La3ZnCrS7 (P63) by DFT (r2SCAN) -> formation energy -1.93 eV/atom
Nb$_{2}$CS MAX phase (P6$_{3}$/mmc) by DFT (r2SCAN) -> formation energy -0.94 eV/atom
Fe$_{3}$MgHo$_{2}$ (R$\bar{3}$m) by DFT (r2SCAN) -> formation energy 0.11 eV/atom
InGaTe3 (Cc) by DFT (r2SCAN) -> formation energy -0.43 eV/atom